{"formula": "La2AuC2", "sg": "C2/c, no. 15", "xc": "DFT-r2SCAN", "nearest-neighbour C–C distance [Å]": 1.32, "minimum La–C interatomic distance [Å]": 2.50, "minimum La–Au interatomic distance [Å]": 3.16}
{"formula": "TaNb4Pt", "sg": "P21/m, no. 11", "xc": "DFT-r2SCAN", "minimum Ta–Pt interatomic distance [Å]": 2.77, "nearest-neighbour Nb–Nb distance [Å]": 2.80}